Q: What does r²SCAN+D3(BJ) give for trigonal Ti₅S₆Te₄ (P3m1, No. 156)?
A: The density is 4.662 g/cc, the mean NN distance is 2.506 Å, the length of lattice vector a is 3.541 Å, the c is 30.91 Å and the average distance from the Ti site to its first coordination shell is 2.411 Å.

Task: estimate the r2SCAN result for cubic SrCu₃Ge₄O₁₂ (Im-3, No. 204).
Answer: density 6.569 g/cc, mean NN distance 1.957 Å, length of lattice vector a 7.272 Å and Ge-site bond length averaged over the 6 nearest neighbours 1.915 Å

Task: estimate the r2SCAN result for cubic SnS (Pm-3m, No. 221).
Answer: density 5.647 g/cc, mean NN distance 3.065 Å, length of lattice vector a 3.539 Å and S-site bond length averaged over the 8 nearest neighbours 3.065 Å
Experimentally, SnS (orthorhombic, Pnma) has a density of 5.22 g/cm³ (298 K).

Q: What does r2SCAN give for tetragonal Ti₈Ni (I4/mmm, No. 139)?
A: The density is 5.043 g/cc, the mean NN distance is 2.714 Å, the length of lattice vector a is 9.779 Å, the c is 3.041 Å and the Ti-site bond length averaged over the 14 nearest neighbours is 2.950 Å.

Task: estimate the r2SCAN result for rhombohedral GaIn₄AsP₄ (R3m, No. 160).
Answer: density 4.806 g/cc, mean NN distance 2.505 Å, length of lattice vector a 4.143 Å, c 50.75 Å and P-site bond length averaged over the 4 nearest neighbours 2.535 Å

Task: estimate the r2SCAN result for tetragonal Cu₂InBO₄ (I-4, No. 82).
Answer: density 6.138 g/cc, mean NN distance 1.712 Å, length of lattice vector a 4.470 Å, c 8.578 Å and average distance from the O site to its first coordination shell 1.485 Å

Task: estimate the PBEsol result for normal spinel Mg2TiO4 (Fd-3m).
Answer: density 3.626 g/cc, mean NN distance 1.908 Å, length of lattice vector a 8.377 Å and Ti-site bond length averaged over the 4 nearest neighbours 1.839 Å
Experimentally, it has a density of 3.52 g/cm³ (293 K) and a = 8.44 Å (spinel, ambient conditions).

Task: estimate the r2SCAN result for orthorhombic AlIn₂N₂P (Imm2, No. 44).
Answer: density 5.249 g/cc, mean NN distance 2.060 Å, length of lattice vector a 3.643 Å, cell parameter along the b axis 10.51 Å, c 5.214 Å and In-site bond length averaged over the 3 nearest neighbours 2.200 Å